Computed values

Y2ZnS (space group Cmcm)
functional: r2SCAN meta-GGA
intrinsic resistivity at 300 K: 62 μΩ·cm

LaTc$_{2}$Si$_{2}$ (space group Imma)
functional: r2SCAN meta-GGA
intrinsic resistivity at 300 K: 48 μΩ·cm